{"compound": "α-cristobalite SiO2(101) with 4.9 single silanols per nm²", "system": "etch step (*O)3Ti(OH) + HF(g) + H2O(g) → (*O)3TiF + H2O(g) + H2O(g) (HF replacing OH, with H2O as the proton's relay; Ti in place of the reacting Si atom), 1.63 nm² cell", "method": "r2SCAN+rVV10", "remark": "this method missed its lab check on barriers; a barrierless path may exist; a higher saddle may lie on the way; the saddle covers only a later part of the step", "activation energy E_a referenced to the path's starting point [eV]": 0.13, "relative TS energy (separated reactants = 0) [eV]": -1.67, "effective barrier (largest energy rise from an earlier to a later state along the pathway, including desorption) [eV]": 1.41}
{"compound": "bare Si(001)-2×1 in a supercell containing four dimers", "system": "reaction Si2H6(g) → SiH3* + SiH3* (dissociative adsorption; the two halves go to facing atoms of two dimer rows) at whichever two nearby dimer atoms give the lowest path (bare Si and bare Si), 1.18 nm² slab cell", "method": "rev-vdW-DF2//r2SCAN+rVV10", "remark": "r2SCAN+rVV10 missed its lab check on barriers; a spin crossing wasn't calculated; a state with two lone dangling bonds may have a lower, spin-polarized form", "transition-state energy relative to the adsorbed state [eV]": 0.46, "saddle-point energy relative to the separated reactants [eV]": -0.14, "energetic span of the reaction path (largest rise from any state to a later one) [eV]": 0.46}
{"compound": "Cl-covered Si(001)-2×1", "system": "reaction GeH4(g) + Cl* → GeH3* + HCl(g) (exchange with a surface group; the two bonds swap partners) at a surface Ge atom next to Ge, 2.36 nm² slab cell", "method": "RPBE//r2SCAN+rVV10", "remark": "not checked against measurements", "transition-state energy relative to the adsorbed state [eV]": 2.17, "saddle-point energy relative to the separated reactants [eV]": 2.24, "reverse reaction barrier relative to the adsorbed product state [eV]": 1.12}
{"compound": "a-Si3N4 with 4.3 NH2/nm² and 4.3 NH/nm²", "system": "reaction N-H* + Hf(NEtMe)4 → N-Hf(NEtMe)3* + HNEtMe (Hf(NEtMe)4 = tetrakis(ethylmethylamido)hafnium), lateral cell area: 2.33 nm²", "method": "HSE06-D3(BJ)//r2SCAN+rVV10", "remark": "r2SCAN+rVV10 missed its lab check on barriers; its edge-sharing tetrahedra may be unusually reactive; one patch of a glass that a learned potential made; the slab has a lower form", "ΔE‡ (from the adsorbed state) [eV]": 0.46, "E_TS − E(separated reactants) [eV]": -0.90}